{"formula": "SrCaZnSbAs", "sg": "Cmc21", "case": "at 600 K", "xc": "r²SCAN+rVV10", "force from third-order IFCs as % of that from second-order IFCs at classical thermal displacements": 28, "percentage contribution of four-phonon processes to the scattering of heat-carrying phonons": 11, "percentage contribution of tunneling to thermal conductivity": 16}
{"formula": "RbScO2 (rubidium scandium oxide)", "sg": "P63/mmc", "case": "at 300 K", "xc": "r²SCAN", "force from third-order IFCs as % of that from second-order IFCs at classical thermal displacements": 15, "percentage contribution of four-phonon processes to the scattering of heat-carrying phonons": 9, "percentage contribution of tunneling to thermal conductivity": 2}
{"formula": "Er3NiGaS7", "sg": "P63", "case": "at 600 K", "xc": "r²SCAN", "force from third-order IFCs as % of that from second-order IFCs at classical thermal displacements": 25, "percentage contribution of four-phonon processes to the scattering of heat-carrying phonons": 10, "percentage contribution of tunneling to thermal conductivity": 27}
{"formula": "B2 PdCu", "case": "at 600 K", "xc": "r²SCAN", "force from third-order IFCs as % of that from second-order IFCs at classical thermal displacements": 28, "percentage contribution of four-phonon processes to the scattering of heat-carrying phonons": 17, "percentage contribution of tunneling to thermal conductivity": 6}
{"formula": "LiU3O8 (lithium uranium oxide)", "sg": "Amm2", "case": "at 300 K", "xc": "r²SCAN+U", "force from third-order IFCs as % of that from second-order IFCs at classical thermal displacements": 14, "percentage contribution of four-phonon processes to the scattering of heat-carrying phonons": 7, "percentage contribution of tunneling to thermal conductivity": 7}
{"formula": "K3Sc3SnS8 (potassium scandium tin sulfide)", "sg": "R-3m", "case": "at 300 K", "xc": "r²SCAN", "force from third-order IFCs as % of that from second-order IFCs at classical thermal displacements": 19, "percentage contribution of four-phonon processes to the scattering of heat-carrying phonons": 6, "percentage contribution of tunneling to thermal conductivity": 12}
{"formula": "ThSe3 (thorium selenide)", "sg": "P21/m", "case": "at 600 K", "xc": "r²SCAN+rVV10", "force from third-order IFCs as % of that from second-order IFCs at classical thermal displacements": 26, "percentage contribution of four-phonon processes to the scattering of heat-carrying phonons": 27, "percentage contribution of tunneling to thermal conductivity": 7}
{"formula": "tetragonal inverse spinel Mg2SnO4", "case": "at 600 K", "xc": "r²SCAN", "force from third-order IFCs as % of that from second-order IFCs at classical thermal displacements": 21, "percentage contribution of four-phonon processes to the scattering of heat-carrying phonons": 5, "percentage contribution of tunneling to thermal conductivity": 9}
{"formula": "NiGe(BO3)2", "sg": "R-3", "case": "at 300 K", "xc": "r²SCAN+U", "force from third-order IFCs as % of that from second-order IFCs at classical thermal displacements": 12, "percentage contribution of four-phonon processes to the scattering of heat-carrying phonons": 3, "percentage contribution of tunneling to thermal conductivity": 1}
{"formula": "CuGeON", "sg": "Pmc21", "case": "at 600 K", "xc": "r²SCAN", "force from third-order IFCs as % of that from second-order IFCs at classical thermal displacements": 23, "percentage contribution of four-phonon processes to the scattering of heat-carrying phonons": 21, "percentage contribution of tunneling to thermal conductivity": 2}
{"formula": "NaP2 (sodium phosphide)", "sg": "C2/m", "case": "at 600 K", "xc": "r²SCAN", "force from third-order IFCs as % of that from second-order IFCs at classical thermal displacements": 25, "percentage contribution of four-phonon processes to the scattering of heat-carrying phonons": 37, "percentage contribution of tunneling to thermal conductivity": 17}
{"formula": "Ba3MnTi2O9 (barium manganese titanium oxide)", "sg": "P63mc", "case": "at 600 K", "xc": "r²SCAN+U", "force from third-order IFCs as % of that from second-order IFCs at classical thermal displacements": 20, "percentage contribution of four-phonon processes to the scattering of heat-carrying phonons": 9, "percentage contribution of tunneling to thermal conductivity": 28}
{"formula": "CaZr(BO3)2", "sg": "R-3", "case": "at 300 K", "xc": "r²SCAN", "force from third-order IFCs as % of that from second-order IFCs at classical thermal displacements": 14, "percentage contribution of four-phonon processes to the scattering of heat-carrying phonons": 5, "percentage contribution of tunneling to thermal conductivity": 4}
{"formula": "Sr3SiO5", "sg": "P4/ncc", "case": "at 300 K", "xc": "r²SCAN", "force from third-order IFCs as % of that from second-order IFCs at classical thermal displacements": 15, "percentage contribution of four-phonon processes to the scattering of heat-carrying phonons": 17, "percentage contribution of tunneling to thermal conductivity": 28}
{"formula": "ordered BeTe0.6Se0.4", "sg": "I-4m2", "case": "at 300 K", "xc": "r²SCAN", "force from third-order IFCs as % of that from second-order IFCs at classical thermal displacements": 16, "percentage contribution of four-phonon processes to the scattering of heat-carrying phonons": 6, "percentage contribution of tunneling to thermal conductivity": 0.00}
{"formula": "SrLaCoO4", "sg": "I4mm", "case": "at 600 K", "xc": "r²SCAN+U", "force from third-order IFCs as % of that from second-order IFCs at classical thermal displacements": 19, "percentage contribution of four-phonon processes to the scattering of heat-carrying phonons": 10, "percentage contribution of tunneling to thermal conductivity": 13}